Calculated properties

Sr-Mg-Ag compound SrMg₄Ag₂ (P4₂/mnm, no. 136), (1 1 0) surface, outermost layer Ag (out of Mg₂Ag), subsurface 2 Mg (out of Mg₂Ag) and 2 Mg; r²SCAN; γ_surf 0.86 J/m2
yttrium platinum boride YPt₂B (P6₂22, no. 180), (101̄0) surface, outermost layer half a layer of YB, subsurface 2 Pt; r²SCAN; γ_surf 1.95 J/m2
Ho-In compound Ho₂In (P6₃/mmc, no. 194), (101̄0) surface, outermost layer half a layer of Ho, subsurface HoIn; r²SCAN; γ_surf 1.12 J/m2
strontium yttrium osmium oxide Sr₂YOsO₆ (P2₁/c, no. 14), (0 1 0) surface, outermost layer O, subsurface O and Sr; r²SCAN; γ_surf 1.45 J/m2